First-principles data

Crystal  System  Functional  Remark  Quintet electronic energy relative to the septet [eV]
gaseous MnI  name: manganese monoiodide  ωB97M-V//ωB97X-D3(BJ)  the quintet is spin-contaminated, so the true gap may differ much  0.22